When trigonal Ga$_{3}$AlN$_{3}$As in P3m1, No. 156 is calculated with SCAN+rVV10, the near-Fermi-level density of states (DOS, window half-width ≈ 0.2 eV) is 0.101 states/eV per atom. When monoclinic Ca$_{2}$SnGeTe$_{4}$ in P2/m, No. 10 is calculated with DFT (r2SCAN), the conduction-band effective mass is 0.23 m_e. We ran HSE12s on hexagonal SrRhAs in P6$_{3}$/mmc, No. 194 and found that its atomic volume is 23.0 Å³/atom. When orthorhombic ZnCdHg$_{2}$SeTe$_{3}$ in Pmm2, No. 25 is calculated with DFT-LDA, the atomic volume is 30.0 Å³/atom.